The (1 0 0) surface plane of GeSiO4 (space group Cmmm) (film 15.3 angstroms in thickness) was studied in r2SCAN meta-GGA, where its EA equals 4.7 eV. The (0 1 0) surface plane of cotunnite-type CaF2 (film 5.3 angstroms in thickness) was studied in DFT-LDA, where its EA equals 1.4 eV. Within revPBE, the (0 1 0) surface plane of AlNbO4 (space group Pbcn) (film 11.3 angstroms in thickness) is found to have an EA of 3.8 eV. A 2D slab of BiSbSeTe2 (space group R3m) (3 ML) was studied in r2SCAN+D3(BJ) (remark: doubtful), where its EA equals 5.4 eV. A sheet of Ga2TeSe (space group R3m) (1 layer) was studied in PBE+D3(BJ) (remark: doubtful), where its EA equals 4.2 eV. Within DFT (PBE), the (1 1 0) surface plane of InGa2P3 (space group Cmc21) (film 7.8 angstroms in thickness) is found to have an EA of 3.7 eV. The (0001) surface plane of β-Si3N4 (film 7.3 angstroms in thickness) was studied in RPBE+D3(BJ), where its EA equals 4.0 eV. When Si3N4 (amorphous) is measured, the electron affinity is 2.1 eV. The (11-20) surface of In2AlP2As (space group P3m1) (8.3 Å film) was studied in HSE06@PBE, where its EA equals 3.7 eV. Within r2SCAN meta-GGA, the (010) surface of Ge3Sn (space group P21/m) (4.1 Å film, hydrogen-capped) is found to have an EA of 2.8 eV. Within rev-vdW-DF2, a 2D slab of WMoTe4 (space group Pmma) (3 ML) is found to have an EA of 4.1 eV. Within HSE06@PBE, the (0 0 1) surface plane of AgAsO2 (space group C2) (film 6.3 angstroms in thickness) is found to have an EA of 2.5 eV. The (110) surface of zinc-blende SiGe (space group F-43m) (7.9 Å film, hydrogen-capped) was studied in HSE06@PBE, where its EA equals 3.1 eV. The (010) surface of Ga5P2As3 (space group Cm) (5.9 Å film) was studied in HSE06@PBE, where its EA equals 4.7 eV. The (0001) surface of ilmenite CdSnO3 (space group R-3) (5.0 Å film) was studied in DFT (PBEsol), where its EA equals 4.2 eV. Within DFT (PBE), the (100) surface of GaNbO4 (space group I-4m2) (7.6 Å film) is found to have an EA of 4.2 eV. A 2D slab of MnS2 (space group P-1) (1-layer) was studied in PBE+D3(BJ), where its EA equals 5.1 eV. A 2D slab of Ga2SeS (space group P3m1) (1-layer) was studied in PBE+D3(BJ) (remark: doubtful), where its EA equals 3.7 eV. The (0 0 1) surface plane of α-PbF2 (film 15.3 angstroms in thickness) was studied in HSE06@PBE, where its EA equals 1.7 eV. Within DFT (PBE), neutral antisite molybdenum on the tungsten sublattice in a sheet of WMo2S6 (36-atom simulation cell) is found to have an EA of 4.1 eV. A 2D slab of Bi3SbTe4Se2 was studied in HSE06@PBE (remark: doubtful), where its EA equals 4.2 eV. Within DFT (PBEsol), a 2D slab of Ga4Te2SeS (remark: doubtful) is found to have an EA of 4.1 eV. Within r2SCAN+D3(BJ), a 2D slab of InAlS3 (space group Cm) (3 ML) (remark: doubtful) is found to have an EA of 5.5 eV. A 2D slab of Hf2SeS3 was studied in TPSS, where its EA equals 5.1 eV. Within HSE06@PBE, the (11-20) surface plane of Mg2ZnS3 (space group P-3m1) (film 3.6 angstroms in thickness) is found to have an EA of 3.2 eV. Within r2SCAN+rVV10, the (010) surface of Ga3AlN3P (space group Cm) (8.3 Å film) is found to have an EA of 3.7 eV. Within DFT (PBE), the (1 1 0) surface plane of MgCdSe2 (space group I-42d) (film 8.5 angstroms in thickness) is found to have an EA of 4.0 eV. The (1 1 0) surface plane of cubic Li2S (film 10.1 angstroms in thickness) was studied in BLYP, where its EA equals 1.7 eV. The (111) surface of vacancy-ordered double perovskite Rb2SnCl6 (space group Fm-3m) (17.5 Å film) was studied in DFT (PBEsol), where its EA equals 4.3 eV. Within DFT (PBEsol), the (11-20) surface plane of GaInAsSb (space group R3m) (film 4.4 angstroms in thickness) is found to have an EA of 3.6 eV. The (11-20) surface plane of In4AlP3Sb2 (space group R3m) (film 6.4 angstroms in thickness) was studied in DFT (PBEsol), where its EA equals 4.7 eV. The (1 0 0) surface plane of tetragonal Cu2CdGeSe4 (film 11.5 angstroms in thickness) was studied in DFT (PBE), where its EA equals 4.7 eV. The (1 0 0) surface plane of SnSi3 (space group Pmn21) (slab thickness 6.0 Å, H-passivated) was studied in DFT (PBEsol), where its EA equals 3.4 eV.